Calculated properties

* α-MnAs (space group P6_3/mmc): DFT-r2SCAN formation energy -0.45 eV/atom [experimental value: formation enthalpy = -57.3 kJ/mol (kaneite, single crystal, 298.15 K)]
* Ba2MnO4 (space group I4/mmm): DFT-r2SCAN formation energy -2.66 eV/atom
* Sr(SH)I (space group P2_1/m): r2SCAN+rVV10 formation energy -1.41 eV/atom
* Nb5Si3H (space group I4/mcm), treated as non-magnetic: DFT-r2SCAN formation energy -0.70 eV/atom
* RbCrF6 (space group R-3): r2SCAN+U formation energy -2.62 eV/atom
* In3Se (space group R-3m): r2SCAN+rVV10 formation energy -0.28 eV/atom
* PdAu (space group R-3m): DFT-r2SCAN formation energy -0.07 eV/atom
* hexahydroborite (Ca[B(OH)4]2·2H2O): r2SCAN+rVV10 formation energy -1.61 eV/atom
* Mg2Ge2As3P (space group C2): DFT-r2SCAN formation energy -0.37 eV/atom
* Sc2HfN2 (space group R-3m): DFT-r2SCAN formation energy -1.68 eV/atom
* Sr6HfSe8 (space group Fm-3m): r2SCAN+rVV10 formation energy -2.20 eV/atom
* LuIn (space group P4/mmm): DFT-r2SCAN formation energy -0.50 eV/atom
* chalcopyrite CuGaS2: DFT-r2SCAN formation energy -0.71 eV/atom
* ZnGaPS (space group R3m): r2SCAN+rVV10 formation energy -0.72 eV/atom
* CeTiGe (space group I4/mmm): DFT-r2SCAN formation energy -0.72 eV/atom
* Sb2TeSe2 (space group R-3m): r2SCAN+rVV10 formation energy -0.19 eV/atom
* HfCd (space group P4/nmm): r2SCAN+rVV10 formation energy -0.10 eV/atom
* B1 CdO: DFT-HSE06 formation energy -1.03 eV/atom [experimental value: formation enthalpy = -61.7 kcal/mol (monteponite, 298 K)]
* Sc6S5 (space group C2/m): DFT-PBEsol formation energy -1.85 eV/atom
* delafossite CuAlO2 (space group R-3m): DFT-r2SCAN formation energy -2.29 eV/atom
* AgCuHgSiS4 (space group I-4): DFT-r2SCAN formation energy -0.45 eV/atom
* BiTiRuO6 (space group P312): DFT-r2SCAN formation energy -1.91 eV/atom
* orthorhombic CaVO3: DFT-HSE06 formation energy -2.90 eV/atom
* Ba3Sr2Cl10 (space group R-3m): DFT-HSE06 formation energy -2.74 eV/atom
* NaScCl4 (space group Pbcn): r2SCAN+rVV10 formation energy -2.39 eV/atom
* Zn2Si2As3P (space group C2): DFT-HSE06 formation energy -0.30 eV/atom
* β-Ni2P2O7: r2SCAN+U+rVV10 formation energy -2.07 eV/atom
* Fe8Ir (space group I4/mmm): DFT-r2SCAN formation energy -0.08 eV/atom
* DyAgSn (space group P63mc): DFT-r2SCAN formation energy -0.67 eV/atom
* TiCr2Ni9 (space group P4/mmm): DFT-PBEsol formation energy -0.16 eV/atom
* Mg4ZnSe5 (space group R3m): r2SCANh formation energy -1.38 eV/atom
* Sr3Cu2Sc2O5S2 (space group I4/mmm): r2SCANh formation energy -2.69 eV/atom